DFT results

[a learned potential (on structures that it relaxed and DFT didn't)] inverse spinel Zn2SnO4 (space group P4_122), ion: H, by: interstitial, directions: 1: migration barrier for interstitial H along the easiest path, by a learned potential = 0.369 eV
[a learned potential (on structures that it relaxed and DFT didn't)] Sr3Sn2O7 (space group Cmcm), ion: H, by: interstitial, directions: 1: migration barrier for interstitial H along the easiest path, by a learned potential = 0.42 eV
[a learned potential (on structures that it relaxed and DFT didn't)] rock-salt CaO (space group Fm-3m), ion: H, by: interstitial, directions: 1: migration barrier for interstitial H along the easiest path, by a learned potential = 0.77 eV